Simulation summary

Calculations on TaNbPt₂Se₆Te₂ in #156 ((1,1) superlattice) with M11-L yield a DOS within ~0.4 eV of EF of 0.365 states/eV per atom. With DFT (LDA), we obtain for L12 Pt₃Al a DOS within ~0.4 eV of EF of 0.600 states/eV per atom. Calculations on Ni₂GaSnAl in #13 ((2,2) superlattice) with DFT-PBEsol yield a DOS within ~0.4 eV of EF of 0.256 states/eV per atom. With DFT-r2SCAN, we obtain for LiMgYAg in #216 ((1,1) superlattice) a DOS within ~0.4 eV of EF of 0.799 states/eV per atom. With MS-B86bl, we obtain for TaNbWAl in #123 ((4,4) superlattice) (remark: doubtful: the k-mesh, or the interpolation on it, may be too coarse) a DOS within ~0.4 eV of EF of 0.672 states/eV per atom. Calculations on RuC₂ in #59 with DFT-PBEsol yield a DOS within ~0.4 eV of EF of 0.497 states/eV per atom. Calculations on Hf₄S₂Se₅Te in #156 with MN12-SX yield a DOS within ~0.4 eV of EF of 0.120 states/eV per atom. Calculations on Y₂FeAg in #123 with DFT-PBEsol yield a DOS within ~0.4 eV of EF of 0.750 states/eV per atom and a largest atomic spin magnetic moment of 0.000 μ_B.